Mg1 O2 Sn1 in #99 by r2SCAN+D3(BJ) -> computed electronic band gap 1.83 eV
Cr3 Cu2 Nb1 O8 in #186 by PBE+U -> mean atomic volume 11.1 Å³/atom
HfMoO4 in P4/mmm by PBE0@PBE (remark: not the ground state) -> computed electronic band gap 3.26 eV
rutile TaO2 in #136, (001) biaxial strain, ε = +0.5% by r²SCAN -> N(E) within ~0.2 eV of EF 0.346 states/eV per atom, strain energy Es 0.826 meV atom⁻¹, average in-plane stress (σxx + σyy)/2 (tensile > 0) 2.673 GPa